{"compound": "ordered Sn0.25Si0.75C", "space_group": "Amm2", "system": "uniaxial strain ε = +0.8% along [100]", "method": "GFN1-xTB (tight binding)", "me* [m0]": 0.42}
{"compound": "Al2SnCuS5", "space_group": "P3m1", "system": "2 GPa", "method": "rev-vdW-DF2", "lattice parameter a [angstrom]": 3.551, "lattice constant c [angstrom]": 14.68, "ρ_calc [g/cc]": 4.107, "mean nearest-neighbour (NN) spacing [angstrom]": 2.436, "shortest Al nearest-neighbour distance [angstrom]": 2.328, "longest Al bond length in the first coordination shell [angstrom]": 2.597}
{"compound": "Mo3VGe4Si4", "space_group": "Imm2", "method": "SevenNet-0 (machine-learned potential)", "wavenumber of the lowest-lying optical phonon at the Brillouin zone centre (negative if imaginary) [1/cm]": 93.98}
{"compound": "In6P5N", "space_group": "P31m", "method": "r²SCAN", "V/N [Å^3/atom]": 23.7}
{"compound": "Nb3Sn (niobium stannide)", "space_group": "Pm-3m", "method": "PBEsol", "remark": "doubtful", "average Fermi velocity [10⁵ m/s]": 3.106}
{"compound": "Sb2PClI2", "space_group": "Pmc21", "method": "HSE06@PBE", "calculated lowest direct band-gap energy E_dir [eV]": 1.253}
{"compound": "NbW3S8", "space_group": "P-6m2", "method": "PBE+D3(BJ)", "ρ_calc [g/cc]": 7.059, "mean nearest-neighbour (NN) spacing [angstrom]": 2.421, "lattice parameter a [angstrom]": 3.188, "lattice constant c [angstrom]": 24.07, "W-site bond length averaged over the 6 nearest neighbours [angstrom]": 2.414}
{"compound": "Pt2CoSi6", "space_group": "Immm", "method": "MACE-MPA-0 (machine-learned potential)", "heat of formation [eV atom⁻¹]": -0.44}
{"compound": "Nb6TaC7", "space_group": "R-3m", "system": "uniaxial strain ε = +1% along [11-20]", "method": "PBE", "lattice constant c [angstrom]": 54.24, "ρ_calc [g/cc]": 8.614, "mean nearest-neighbour (NN) spacing [angstrom]": 2.235, "shortest Ta nearest-neighbour distance [angstrom]": 2.228, "longest Ta bond length in the first coordination shell [angstrom]": 2.238, "average Poisson strain [%]": -0.247}
{"compound": "beta-trisilicon tetranitride", "system": "biaxial ε∥ = -0.8%, (11-20) plane", "method": "GFN1-xTB (tight binding)", "elastic strain energy [meV per atom]": 1.580, "average in-plane stress (tensile positive) [GPa]": -2.813}
{"compound": "Ge2SiC", "space_group": "P-4m2", "system": "biaxial ε∥ = +2%, (001) plane", "method": "r²SCAN", "calculated bandgap energy [eV]": 0.00}
{"compound": "LaCsSeTe", "space_group": "Pmm2", "method": "PET-MAD-S 1.6 (machine-learned potential)", "heat of formation [eV atom⁻¹]": -1.62}